Task: estimate the RPBE//rev-vdW-DF2 result for Rh(CH2CHCH2)(CO)2(ads) → Rh(CH2CHCH2)(CO)(ads) + CO(ads) on mixed-terminated (Al/Rh) RhAl(110).
Answer: activation barrier from the adsorbed reactant 0.20 eV and energy of the transition state relative to the gas-phase reactant -1.27 eV

Task: estimate the transition-state theory on RPBE//r²SCAN+rVV10 result for the etch step H2O2(g) → H2O (near the surface, with no covalent bond to it) + O (on the site's own Si and its neighbour Si), with the surface's Si-Si parted (the first reaction of H2O2 near the Si-Si back bond of (*Si)(*SiH)2Si(OH)) on H-terminated Si(110) (one H per surface Si atom) (1.25 nm² surface cell) (remark: r2SCAN+rVV10 missed its lab check on barriers; another bond may react more easily).
Answer: log10 of the rate of crossing the barrier in s⁻¹ (from the gas at 1 Torr, per free site, 25 °C) -11.0, log10 of the rate of crossing the barrier in s⁻¹ (from the gas at 1 Torr, per free site, 250 °C) -5.5 and log10 of the rate of crossing the barrier in s⁻¹ (from the gas at 1 Torr, per free site, 600 °C) -2.4

Q: What does r²SCAN+rVV10 give for P42/nmc-phase HfO2 whose cation sites are 12.5% Yb and whose O sites are 3.12% vacant, the vacancies compensating the dopant (cell and ions relaxed to zero stress, single Hf28Yb4O62 SQS cell) (remark: the tetragonal cell is distorted, and is tetragonal only on average; the cell is held, and may deform if free; the atoms moved further after the cell was relaxed, which leaves some stress; nearer to cubic than to tetragonal)?
A: The mean Born effective charge of Yb is 3.94 e, the mean Born effective charge of Hf is 5.17 e and the mean Born effective charge of O is -2.59 e.

Q: What does r²SCAN+rVV10 give for the etch step (*O)2SiF2 + H2S(g) → (*O)SiF2(SH) + *OH (H2S breaking the Si-O back bond) on α-quartz SiO2(0001) with 9.7 geminal silanols per nm² (1.44 nm² cell)?
A: The length of the new Si-S bond in the product is 2.11 Å and the length of the new O-H bond in the product is 0.97 Å.

Task: estimate the DFT-r2SCAN result for interstitial B at the metastable form of the Σ5 (310)[001] symmetric tilt grain boundary in θ-CuAl2 (minimum-energy interstitial configuration, one solute per 0.91 nm²) (remark: not checked against measurements).
Answer: segregation energy from an interstitial site in bulk CuAl2 (negative if bound) -0.77 eV

Q: What does rev-vdW-DF2 give for the reaction Al(CH3)2Cl* → Al(CH3)Cl* + CH3* on Mo(321) (remark: this method missed its lab check; a lower path, on which other bonds change too, may exist; it probably has a faster way to split; further bonds break past the saddle)?
A: The activation barrier from the adsorbed reactant is 0.29 eV and the energy of the transition state relative to the gas-phase reactant is -2.45 eV.

Q: What does DFT-r2SCAN give for an O atom (bonded to 2 Ga and 1 Zn; 2.64 Å from the defect) at an O vacancy (charge +2; the missing O was bonded to 1 In, 1 Ga and 1 Zn; nearest metals Zn at 1.9 Å, In at 2.2 Å, Ga at 2.5 Å, Ga at 3.2 Å and Ga at 3.3 Å) in underdense amorphous InGaZnO4 of density 4.75 g/cm³ (remark: such values missed their lab check; a learned potential made the glass)?
A: The quadrupole coupling C_Q of ¹⁷O is 5.45 MHz and the field-gradient asymmetry η is 0.11.

Q: What does CCSD(T)//PBE0-D3(BJ) give for the gas-phase reaction WF2Cl4 → WFCl4 + F?
A: The bond dissociation enthalpy at 298 K is 376.0 kJ/mol.

Task: estimate the HSE06 on r²SCAN geometries result for a surplus Ru atom in BPSG with three B and two P atoms per 14 Si atoms (charge state +3, E_F at midgap, averaged over the lowest-energy site of each cell) (remark: not checked against measurements; the glass is a bond-switching model).
Answer: solution energy (against a free Ru atom) 2.60 eV

Task: estimate the r²SCAN-D4//ωB97X-D3(BJ) result for the gas-phase dissociative ionization e⁻ + C6H6 → Ph + H⁺ + 2 e⁻ (parent molecule: benzene).
Answer: thermochemical threshold energy at 0 K 18.17 eV

Task: estimate the PBEsol ΔSCF on HSE06 geometries result for an O atom (bonded to 1 Al at 1.74 Å, 1 Zn at 2.04 Å and 1 In at 2.12 Å; 2.7 Å from the defect's centre; 0.7 Å into the amorphous In3GaZn2O8 from the interface) at an O vacancy (charge +2; 2.8 Å into the amorphous In3GaZn2O8 from the interface) in a stack of bilayer of a-Al2O3 on top of a-In3GaZn2O8 (remark: atoms' shifts narrowly missed their lab check; one small model of the interface; includes a wider rearrangement of the stack; atoms move off their sites).
Answer: core-level O 1s binding-energy shift (relative to the same atom without the defect) -0.22 eV, initial-state part of the O 1s shift (relative to the same atom without the defect) -0.12 eV and final-state (screening) part of the O 1s shift (relative to the same atom without the defect) -0.10 eV

Q: What does one-shot HSE06 on r²SCAN+rVV10 orbitals and geometries give for a free-standing slab model of the (011) surface of polar orthorhombic Pmn2_1 HfO2 containing 8 cation layers (Miller indices based on a 3.4 × 5.1 × 3.8 Å unit cell, unpassivated, surfaces named according to the polarization before relaxation) (remark: not checked against measurements; the film left that phase as it relaxed, and what it became depends on the search; the phase may yet survive in DFT; a lower form may have been missed)?
A: The excess energy per surface area (mean of both faces, relative to the crystal) is 0.486 J/m² and the energy relative to the bulk monoclinic (P21/c) phase is 218.6 meV per cation.

Q: What does RPBE + transition-state theory with r²SCAN vibrations give for Ni on Si's site paired with one Si vacancy in Ni3Si [Pm-3m] (remark: the same calculation in r2SCAN missed its lab check on diffusion in compounds; uses lower magnetic states in which it wasn't relaxed)?
A: The log10 of the defect's own diffusion coefficient in cm²/s at 300 °C is -15.9.

Task: estimate the optB88-vdW//r²SCAN+rVV10 result for the reaction MoO2Cl2 → MoO2Cl* + Cl* at a full inhibitor layer of acetic acid (bound by AcOH → C2H3O2* + ½ H2; 7.6 per nm²), less one molecule per cell, on bare Ru(0001) (1.57 nm² cell) (remark: not checked against measurements).
Answer: reaction energy (from the separated reactants to the adsorbed products) -0.49 eV

Q: What does DFT-r2SCAN give for tetragonal (P42/nmc) Hf0.5Zr0.5O2 with N on 1.56% of the anion sites and F on 1.56% of the anion sites (cell and ions relaxed to zero stress, single Hf16Zr16O62NF SQS cell) (remark: the same calculation in r2SCAN+rVV10 missed its lab check; the tetragonal cell is distorted, and is tetragonal only on average; functionals disagree widely)?
A: The mean static permittivity (at fixed strain) is 36.8, the lowest principal static permittivity (at fixed strain) is 19.0, the middle principal static permittivity (at fixed strain) is 38.3 and the highest principal static permittivity (at fixed strain) is 53.0.

Task: estimate the HSE06 ΔSCF on r²SCAN geometries result for a Ga atom (with a share of the trapped electrons; neighbours O at 1.86, 1.96, 2.01 and 2.14 Å; nearest metal In at 2.91 Å; 1.93 Å from the defect) at an O vacancy (charge 0; the missing O was bonded to 1 In and 3 Ga; nearest metals In at 1.8 Å, Ga at 1.9 Å, Ga at 2.3 Å, Ga at 2.3 Å and Ga at 3.2 Å) in non-crystalline In-Ga oxide of metal composition In:Ga = 1:2 (remark: not checked against measurements; a learned potential made the glass).
Answer: core-level Ga 2p binding-energy shift (relative to its element's mean in the defect-free film) -0.40 eV